Computed values

| Formula | Space group | Case | Theory | Remark | Result | expt. |
|---|---|---|---|---|---|---|
| Ni15In4Sn | P4/mmm | - | DFT-HSE06 | doubtful | formation energy -0.1 eV per atom | - |
| CdHgTe2 | I-42d | (110) surface plane, 11.5 Å slab | DFT-HSE06 | - | electron affinity 4.0 eV | - |
| BaCaSn | Pnma | (001) surface plane, 4.8 Å slab | DFT-r2SCAN | - | surface energy 0.5 J/m² | - |
| Ti4N4SO | Cm | - | r²SCANh | doubtful: it includes the strain energy of another functional's geometry | energy of mixing from Ti2N2O and Ti2N2S in the Cmc21 structure 1.118 meV/atom | - |
| Ir2PdSi2 | P4/mbm | - | DFT-PBEsol | - | density of states within about 0.4 eV of the Fermi level 0.341 states/eV per atom | - |
| HfNb2CN2 | I4mm | (110) surface plane, 6.7 Å slab | v2-sregTM | - | work function 3.0 eV | - |
| ThSi2-type yttrium disilicide | I41/amd | (110) surface plane, 13.8 Å slab | DFT-PBEsol | - | work function 3.9 eV | YSi2 (phase not stated): work function 3.26 eV |
| Sc3Zr3MnSb2 | P-62m | - | PBEsol+DMFT | - | largest lasting moment of a d shell in the paramagnet 1.125 μB; largest instantaneous moment of a d shell 2.319 μB; mass enhancement of the quasiparticles 1.262 | - |
| Mg3RhAg | C2/c | Li_Mg (next to 2 Ag, 9 Mg and 3 Rh), 1/18 substitution | DFT-r2SCAN | - | lattice constant a 4.552 Å; lattice constant b 16.40 Å; lattice constant c 4.569 Å; mean distance from the doped site to its 14 nearest neighbours 3.032 Å; change in volume per atom -0.816 % | - |
| KLiZnO2 | C2/m | - | DFT-HSE06 | - | calculated widest gap near the Fermi level 3.960 eV; calculated gap between filled and empty levels 3.960 eV | - |
| Cd2SSe | Pm | - | DFT-r2SCAN | - | lattice constant a 7.351 Å; lattice constant b 4.246 Å; lattice constant c 10.41 Å | - |
| FeCoPtNi | R3m | (11-20) surface plane, 5.2 Å slab | DFT-PBEsol | - | density of states within about 0.2 eV of the Fermi level 1.194 states/eV per atom; spin polarisation near the Fermi level -69.12 %; largest spin moment on one atom 2.970 μB | - |